Within HSE03, the CdInPS (11-20) surface in R3m (6.2 Å film) is found to have an electron affinity of 3.9 eV.
Within PBEsol, the (11-20) surface plane of CsLaTe2 (cesium lanthanum telluride) in R-3m (9.4 Å film) is found to have an electron affinity of 2.6 eV.